{"compound": "MoO(OH)I2(ads) → MoO2I2(ads) + H(ads) on the Mo(110) surface", "method": "rev-vdW-DF2", "remark": "this method puts whole depositions too far uphill", "reaction energy (each species adsorbed separately) [eV]": -1.07}
{"compound": "the reaction Ru(CO)4* → Ru(CO)3* + CO* on Al-terminated RuAl(100)", "method": "optB88-vdW//rev-vdW-DF2", "remark": "this method puts whole depositions too far uphill", "reaction energy (each species adsorbed separately) [eV]": -0.66}
{"compound": "EtCp–SiH bond cleavage in adsorbed cyclo[C(CH2CH3)(SiH)CHCHCHCH] on Si-terminated CoSi2(111) (both fragments adsorbed)", "method": "r2SCAN+rVV10//rev-vdW-DF2", "remark": "not checked against measurements", "reaction energy (each species adsorbed separately) [eV]": -0.62}
{"compound": "amorphous Ta2O5 with 4.7 OH/nm²", "system": "reaction OH* + AcOH → OAc* + H2O (AcOH = acetic acid), 1.27 nm² supercell", "method": "r2SCAN+rVV10", "remark": "not checked against measurements; one patch of a glass that a learned potential made; the slab has a lower form", "reaction energy (from the separated reactants to the adsorbed products) [eV]": -1.27, "reaction energy (from the separated reactants to the separated products) [eV]": 0.03, "reaction energy (from the separated reactants to the separated products, with the surface annealed) [eV]": -0.31, "desorption energy of the gaseous product [eV]": 1.30}
{"compound": "bond scission in adsorbed SiCl3OCH(CH3)2 yielding SiCl2OCH(CH3)2* + Cl* on the Si/Ti-terminated (131) plane of the C54 polymorph of TiSi2 (Miller indices for a < b < c)", "method": "optB88-vdW//rev-vdW-DF2", "remark": "not checked against measurements", "reaction energy (each species adsorbed separately) [eV]": -2.36}
{"compound": "PF(a) → F(a) + P(a) dissociation step on the Rh(111) facet", "method": "rev-vdW-DF2", "remark": "not checked against measurements", "reaction energy (each species adsorbed separately) [eV]": 0.52}
{"compound": "BHCl(ads) → BCl(ads) + H(ads) on the Cu(111) surface", "method": "optB88-vdW//rev-vdW-DF2", "remark": "not checked against measurements", "reaction energy (each species adsorbed separately) [eV]": -0.01}
{"compound": "Al(111) whose terrace holds 8.2 H atoms per nm²", "system": "etch step *AlH2 + *H → AlH3(g) (the Al is an adatom, and takes H from the terrace), 1.10 nm² surface cell", "method": "r2SCAN+rVV10", "remark": "not checked against measurements", "reaction energy (to the separated products) [eV]": 0.69, "reaction energy (to the adsorbed products, before desorption) [eV]": -0.07, "desorption energy of the gaseous product [eV]": 0.77, "reaction energy (to the adsorbed product in its lowest form found) [eV]": -0.62, "desorption energy of the gaseous product (from its lowest adsorbed form found) [eV]": 1.32}